Computed values

crystal	system	theory	remark	result
amorphous In-Ga-Zn-O (In:Ga:Zn = 2:1:3)	O atom (bonded to 1 In and 2 Ga; to 2 In and 2 Ga without the defect; 2.50 Å from the defect) at an O vacancy holding one H (charge -1; as H on metal; the missing O was bonded to 1 In and 3 Zn; nearest metals In at 1.6 Å, Zn at 2.0 Å, Zn at 2.0 Å, Zn at 2.2 Å and Zn at 3.1 Å)	DFT-r2SCAN	such values missed their lab check; a learned potential made the glass; it may ionize in a larger cell; metals trap two of the electrons, and in HSE06 such forms are almost never as stable as charge +1; the sign means little, as η is near 1	quadrupole coupling C_Q of ¹⁷O -4.24 MHz; field-gradient asymmetry η 0.96
amorphous In-Ga-Zn oxide (In:Ga:Zn = 5:1:3)	O atom (bonded to 1 In, 1 Ga and 2 Zn; 3.21 Å from the defect) at an O vacancy holding one H (charge -1; as H on metal; the missing O was bonded to 2 In and 2 Zn; nearest metals In at 1.7 Å, In at 2.0 Å, Zn at 2.3 Å, Zn at 2.9 Å and Ga at 3.6 Å)	LAK on r2SCAN geometries	such values missed their lab check; a learned potential made the glass; it may ionize in a larger cell; metals trap two of the electrons, and in HSE06 such forms are almost never as stable as charge +1	quadrupole coupling C_Q of ¹⁷O -3.34 MHz